At the PBEsol level, anatase TiO$_2$ co-doped with 1 Sb on Ti and 1 N on O sites per 8 formula units (lowest-energy configuration found, relaxed to zero stress, space group Cm) (remark: not checked against measurements) shows a softest optical mode frequency at Γ (24 atoms per cell, LO-TO splitting not included) of 62 cm^-1 and an ω$_{max}$(Γ) (optical modes, 24-atom cell, no LO-TO splitting) of 895 cm^-1. At the ωB97M-V//ωB97X-D3(BJ) level, the gas-phase dissociation GaHMeCl⁻ → GaHMe⁻ + Cl (remark: not checked against measurements) shows a dissociation energy (T = 0 K) of 4.14 eV. According to HSE06 ΔSCF, a Ga atom (bonded to 5 O at 1.86 to 2.12 Å; 5.2 Å into the amorphous InGaZnO4 from the interface) in a stack of SiO$_2$ on InGaZnO$_4$ (both amorphous) (remark: atoms' shifts narrowly missed their lab check; one small model of the interface) has a Ga 2p binding energy shift relative to the average inside the amorphous InGaZnO$_4$ of 0.01 eV. At the r2SCAN+rVV10 level, an m-ZrO$_2$ (001) slab in vacuum (P21/c, 6 cation layers) (1 HF(ads) per side per cell, cell area 27 Å²) (remark: not checked against measurements) shows an interlayer relaxation between cation layers 1 and 2 relative to the bulk (numbered from the surface, averaged over both faces) of 1.1 %, an interlayer relaxation between cation layers 2 and 3 relative to the bulk (numbered from the surface, averaged over both faces) of 0.6 % and an interlayer relaxation between cation layers 3 and 4 relative to the bulk (numbered from the surface, averaged over both faces) of 0.7 %.